| crystal | symmetry | system | theory | computed bandgap energy [eV] |
|---|---|---|---|---|
| MgZn<sub>5</sub>S<sub>4</sub>Te<sub>2</sub> | P3m1, no. 156 | +1.5% biaxial strain in the (0001) plane | HSE06@PBE | 1.10 |